* reaction Ru(cyclo[C(CH2CH3)CCHCHCH])(dmpd)* → Ru(dmpd)* + cyclo[C(CH2CH3)CCHCHCH]* on Ru(10-15), dmpd: 2,4-dimethylpentadienyl: RPBE//rev-vdW-DF2 barrier height from the adsorbed reactant to the transition state 0.44 eV
* reaction AlH2(N(CH3)2)* → AlH2* + N(CH3)2* on Al-terminated γ-TiAl(110): rev-vdW-DF2 (remark: this method missed its lab check) barrier height from the adsorbed reactant to the transition state 0.84 eV, saddle-point energy with respect to the gaseous reactant -1.43 eV
* Rh(CH2CHCHCH2)* dissociation to Rh(CH2CHCHCH)* + H* at the (111) surface of rhodium: r2SCAN+rVV10//rev-vdW-DF2 (remark: the same calculation in rev-vdW-DF2 missed its lab check; the slab's lower magnetic state isn't used) barrier height from the adsorbed reactant to the transition state 0.39 eV
* reaction W((CH3)3CN)2(N(CH3)2)* → W((CH3)3CN)2* + N(CH3)2* on W(110): optB88-vdW//rev-vdW-DF2 (remark: the same calculation in rev-vdW-DF2 missed its lab check) barrier height from the adsorbed reactant to the transition state 1.00 eV
* Ir(CH2CHCH2)* dissociation to Ir(CH2CHCH)* + H* on the IrAl(110) surface exposing both Al and Ir: optB88-vdW//rev-vdW-DF2 (remark: the same calculation in rev-vdW-DF2 missed its lab check) barrier height from the adsorbed reactant to the transition state 0.89 eV
* reaction Al(Me-amd)* → Al* + Me-amd* on Al/Ni-terminated NiAl(110), Me-amd: N,N'-dimethylacetamidinate: optB88-vdW//rev-vdW-DF2 (remark: the same calculation in rev-vdW-DF2 missed its lab check; the saddle has no imaginary mode on a rigid slab; DFT didn't follow the whole path) barrier height from the adsorbed reactant to the transition state 1.21 eV
* dissociation of adsorbed SiH3F into SiH2F* and H* on Si-terminated C54 TiSi2(111): optB88-vdW//rev-vdW-DF2 (remark: the same calculation in rev-vdW-DF2 missed its lab check; DFT didn't follow the whole path; the saddle is mainly another motion than the bond's breaking) barrier height from the adsorbed reactant to the transition state 0.18 eV, saddle-point energy with respect to the gaseous reactant -0.20 eV
* AlH2(CH2CHCH2)* dissociation to AlH(CH2CHCH2)* + H* on the CoAl(110) surface exposing both Al and Co: RPBE//rev-vdW-DF2 (remark: the top lies below the separated reactants or products) barrier height from the adsorbed reactant to the transition state 0.01 eV, saddle-point energy with respect to the gaseous reactant -2.77 eV
* cyclo[CH2CH2CH2CH2CH]* + * → cyclo[CH2CH2CH2CHCH]* + H* over Mo(110): rev-vdW-DF2 (remark: this method missed its lab check) barrier height from the adsorbed reactant to the transition state 0.20 eV
* SiCl3N(CH3)2(a) → SiCl2N(CH3)2(a) + Cl(a) on the Si-terminated (111) face of NiSi2: RPBE//rev-vdW-DF2 (remark: the reactant is unbound in this method, so this means little) barrier height from the adsorbed reactant to the transition state 1.27 eV
* SiH3Cl* → SiH3* + Cl* on Si-precovered Ni/Si-terminated NiSi(111) (2.6 Si/nm²), lateral cell area: 1.16 nm²: optB88-vdW//rev-vdW-DF2 (remark: the same calculation in rev-vdW-DF2 missed its lab check on clean surfaces' barriers; the path may rise further; only an estimate, as no saddle converged) barrier height from the adsorbed reactant to the transition state 0.58 eV, activation energy of the reverse reaction from the separately adsorbed products 1.32 eV, saddle-point energy with respect to the gaseous reactant 0.17 eV
* reaction HMe-amd* → Me-amd* + H* on Ni(111), HMe-amd: N,N'-dimethylacetamidine, Me-amd: N,N'-dimethylacetamidinate: optB88-vdW//rev-vdW-DF2 (remark: the same calculation in rev-vdW-DF2 missed its lab check) barrier height from the adsorbed reactant to the transition state 0.58 eV, saddle-point energy with respect to the gaseous reactant -1.06 eV
* reaction W((CH3)3CN)2* → W((CH3)3CN)* + (CH3)3CN* on Si-terminated tetragonal WSi2(112): RPBE//rev-vdW-DF2 (remark: a much lower path may exist) barrier height from the adsorbed reactant to the transition state 1.57 eV
* CNC(CH3)NCHO* dissociation to CNC(CH3)NCO* + H* at the (111) surface of iridium: rev-vdW-DF2 (remark: this method missed its lab check) barrier height from the adsorbed reactant to the transition state 0.73 eV
* the reaction cyclo[C(CH2CH3)(SiH3)CHCHCHCH]* → cyclo[C(CH2CH3)(SiH2)CHCHCHCH]* + H* on Si-terminated IrSi(011) (axes b < a < c): RPBE//rev-vdW-DF2 (remark: a much lower path may exist; it probably has a faster way to split; only an estimate, as no saddle converged) barrier height from the adsorbed reactant to the transition state 1.44 eV, saddle-point energy with respect to the gaseous reactant 1.31 eV
* Ta(NH3)I3* → Ta(NH3)I2* + I* on the N-terminated ε-TaN(10-11) surface: optB88-vdW//rev-vdW-DF2 (remark: the same calculation in rev-vdW-DF2 missed its lab check; the saddle has no imaginary mode on a rigid slab) barrier height from the adsorbed reactant to the transition state 0.03 eV
* dissociation of surface-bound cyclo[CCHCHCHCHCH] into cyclo[CCCHCHCHCH]* and H* on Al3Ti(110) terminated by Al: r2SCAN+rVV10//rev-vdW-DF2 (remark: the same calculation in rev-vdW-DF2 missed its lab check) barrier height from the adsorbed reactant to the transition state 0.91 eV
* OH* + * → H* + O* on Al-terminated Al3Ta(110), with * a surface site: RPBE//rev-vdW-DF2 barrier height from the adsorbed reactant to the transition state 1.02 eV
* surface decomposition of H2O* to OH* + H* on the Si termination of tetragonal-phase MoSi2(112): RPBE//rev-vdW-DF2 barrier height from the adsorbed reactant to the transition state 0.49 eV, saddle-point energy with respect to the gaseous reactant 0.36 eV
* SiH2Br2(a) → SiH2Br(a) + Br(a) on the Si-terminated (10-12) face of NbSi2: RPBE//rev-vdW-DF2 (remark: it probably has a faster way to split) barrier height from the adsorbed reactant to the transition state 0.13 eV, saddle-point energy with respect to the gaseous reactant 0.05 eV
* TiH(NH2)* dissociation to Ti(NH2)* + H* on the TiN(100) surface exposing both N and Ti: rev-vdW-DF2 (remark: this method missed its lab check) barrier height from the adsorbed reactant to the transition state 1.69 eV
* Al(CH3CH(CH2)CH3)F* → AlF* + CH3CH(CH2)CH3* on the Al/Rh-terminated RhAl(110) surface: optB88-vdW//rev-vdW-DF2 (remark: the same calculation in rev-vdW-DF2 missed its lab check) barrier height from the adsorbed reactant to the transition state 0.60 eV
* reaction Cu(CH3CH(CH2)CH3)* → Cu(CH3C(CH2)CH3)* + H* on Al-terminated θ-CuAl2(001): optB88-vdW//rev-vdW-DF2 (remark: the same calculation in rev-vdW-DF2 missed its lab check; the barrier may be too low, as DFT didn't follow the whole path) barrier height from the adsorbed reactant to the transition state 0.77 eV
* reaction Al(N(CH3)2)(MeCp)* → Al(MeCp)* + N(CH3)2* on Al/Sc-terminated Al3Sc(111): r2SCAN+rVV10//rev-vdW-DF2 (remark: the same calculation in rev-vdW-DF2 missed its lab check) barrier height from the adsorbed reactant to the transition state 0.75 eV